Simulation summary

formula & system & method & remark & lower-bound log₁₀ uptake-rate ratio, TiN(100)/Si3N4, at 150 °C & lower-bound log₁₀ uptake-rate ratio, TiN(100)/Si3N4, at 250 °C & lower-bound log₁₀ uptake-rate ratio, TiN(100)/Si3N4, at 350 °C & upper bound of the log10 uptake-rate ratio of TiN(100) to Si3N4 at 150 °C & upper bound of the log10 uptake-rate ratio of TiN(100) to Si3N4 at 250 °C & upper bound of the log10 uptake-rate ratio of TiN(100) to Si3N4 at 350 °C \\
\hline
bare TiN(100) substrate compared with an amorphous Si3N4 substrate exposing 4.3 NH2 and 4.3 NH sites per nm² & initial uptake of TiCl4 after the inhibitor acetic acid (100 Pa; a layer with a one-molecule gap in each cell wherever it stays), precursor supplied at 10 Pa & transition-state theory on optB88-vdW//r2SCAN+rVV10 (no better than guessing on published processes) & r2SCAN+rVV10 missed its lab check on sticking probabilities; first steps on ideal surfaces, not a film's selectivity; one patch of a glass that a learned potential made; the limits are for a further step that takes 1 s or no time; the slab has a lower form; this approach missed its lab check on selectivity; uptake on TiN(100) is rough & 0.0 & -5.9 & -4.8 & 2.3 & 2.7 & 2.9 \\